Calculated properties

Crystal  Case  Theory  Remark  Result
a-SiO2 slab with 4.1 surface OH per nm²  reaction [C2H3O2]* + HfCp(OMe)3 → OMe* + [C2H3O2]Hf(C5H5)(OMe)2 (HfCp(OMe)3 = (cyclopentadienyl)trimethoxohafnium) at a full inhibitor layer of acetic acid (bound by AcOH + OH* → C2H3O2* + H2O; 3.4 per nm²), less one molecule per cell,, 1.45 nm² supercell, gas pressure 10 Pa  transition-state theory on ωB97M-V//r2SCAN+rVV10  not checked against measurements; one patch of a glass that a learned potential made; the slab has a lower form; with estimated vibrations  log10 of the site-normalised net rate (s⁻¹) at 150 °C, parallel reactions not considered -3.6; log10 of the site-normalised net rate (s⁻¹) at 250 °C, parallel reactions not considered -3.8; log10 of the site-normalised net rate (s⁻¹) at 350 °C, parallel reactions not considered -4.0
amorphous Si3N4 substrate (NH2 density 4.3/nm², NH density 4.3/nm²) after HBr-eliminating chemisorption of the MoO2Br2 precursor on N-H* to give N-MoO2Br*  reaction MoO2Br* + H2 → MoHOBr(OH)*, 1.16 nm² supercell, gas pressure 10 Pa  transition-state theory on r2SCAN+rVV10  not checked against measurements; a lower path may exist; its edge-sharing tetrahedra may be unusually reactive; one patch of a glass that a learned potential made; the precursor's own reaction is doubtful; the product can fall back, so it assumes a further step that takes 1 s; the slab has a lower form; with estimated vibrations  log10 of the site-normalised net rate (s⁻¹) at 150 °C, parallel reactions not considered -21.1; log10 of the site-normalised net rate (s⁻¹) at 250 °C, parallel reactions not considered -19.1; log10 of the site-normalised net rate (s⁻¹) at 350 °C, parallel reactions not considered -17.9; log10 of the site-normalised net rate (s⁻¹) at 450 °C, parallel reactions not considered -17.1